Cr2S2BrCl [#25]; r2SCAN+rVV10; size of the Cl NMR quadrupolar coupling C_Q 19.7 MHz; highest NQR transition frequency for Cl 10.1 MHz
LiCo5Al6 [#65]; r²SCAN; avg. Bader charge (Li) 0.81 e; avg. Bader charge (Co) -2.28 e; avg. Bader charge (Al) 1.77 e
Ca2Zn5Ga3 [#72]; r²SCAN; λ at the reflectance dip 410 nm; reflectivity at the bottom of the spectral dip 51 %
Fe5Sn7 [#107]; r²SCAN; net magnetization 0.00 μB/atom
SnSi2Te6 [#15], 119Sn Mössbauer spectrum; r2SCAN+rVV10; δ_IS (Sn, rel. to CaSnO3 or SnO2) 3.43 mm/s; ΔE_Q(Sn) 0.61 mm/s; electric field gradient V_zz at Sn -7.35 ×10²¹ V/m²; electric field gradient asymmetry η at the tin nucleus 0.18
MoPtSi [#62]; r²SCAN; calculated band gap with SOC 0.00 eV
C4H14CoN2O6P2 [C2/c]; r2SCAN+rVV10; elastic constant C11 29.0 GPa; elastic constant C12 18.5 GPa; elastic constant C13 16.2 GPa; elastic constant C22 27.0 GPa; elastic constant C23 22.8 GPa; elastic constant C33 53.8 GPa
In7Ga2 [#162]; r²SCAN; electric field gradient V_zz at Ga 7.35 ×10²¹ V/m²; electric field gradient asymmetry η at the gallium nucleus 0.00; size of the Ga NMR quadrupolar coupling C_Q 30.4 MHz; highest NQR transition frequency for Ga 15.2 MHz